Calculated properties

According to DFT-PBEsol, Au$_{2}$In$_{4}$Ag$_{3}$Sn (Amm2) has an avg. distance from Ag to its 12 NNs of 3.012 Å.